Computed values

Task: estimate the r2SCAN+rVV10 result for EtCOOH adsorbed on amorphous SiO2 with 4.1 OH per nm² (0.69 intact molecules per nm²) (remark: one small patch, and a learned potential made the glass; the surface is metastable, as it has a lower form).
Answer: deformation energy of the substrate 0.07 eV, energy cost of distorting the adsorbate from its free geometry to its adsorbed geometry 0.04 eV, adsorbate-surface interaction energy E_int at the adsorbed geometry -1.29 eV and dispersion component of the adsorption energy from the nonlocal correlation functional -0.36 eV

Task: estimate the r2SCAN+rVV10 result for HI adsorption on OH- and H-covered Si(100)-2×1, one OH and one H per dimer, all OH on the same side of the row (0.85 intact molecules per nm²) (remark: at best metastable, as a reacted form is lower in r2SCAN+rVV10).
Answer: deformation energy of the substrate 0.05 eV, energy cost of distorting the adsorbate from its free geometry to its adsorbed geometry 0.00 eV, adsorbate-surface interaction energy E_int at the adsorbed geometry -0.36 eV, dispersion component of the adsorption energy from the nonlocal correlation functional -0.15 eV, ΔZPE_ads 0.04 eV and highest-frequency harmonic mode of the adsorbate 2269 cm^-1

Q: What does r2SCAN+rVV10 give for HF on amorphous HfO2 bearing 6.7 nm⁻² F (0.84 intact molecules per nm²) (remark: one small patch, and a learned potential made the glass; the surface is metastable, as it has a lower form; at best metastable, as a reacted form is lower in r2SCAN+rVV10; a bond of the surface opens)?
A: The deformation energy of the substrate is 0.40 eV, the energy cost of distorting the adsorbate from its free geometry to its adsorbed geometry is 0.26 eV, the adsorbate-surface interaction energy E_int at the adsorbed geometry is -1.82 eV, the dispersion component of the adsorption energy from the nonlocal correlation functional is -0.08 eV, the ΔZPE_ads is 0.07 eV and the highest-frequency harmonic mode of the adsorbate is 2237 cm^-1.

Task: estimate the r2SCAN+rVV10 result for CO2(ads) on a-Al2O3, OH site density 7.2 /nm² (0.90 intact molecules per nm²) (remark: one small patch, and a learned potential made the glass; the surface is metastable, as it has a lower form; at best metastable, as a reacted form is lower in r2SCAN+rVV10).
Answer: deformation energy of the substrate 0.03 eV, energy cost of distorting the adsorbate from its free geometry to its adsorbed geometry 0.00 eV, adsorbate-surface interaction energy E_int at the adsorbed geometry -0.59 eV, dispersion component of the adsorption energy from the nonlocal correlation functional -0.20 eV, ΔZPE_ads 0.02 eV and highest-frequency harmonic mode of the adsorbate 2404 cm^-1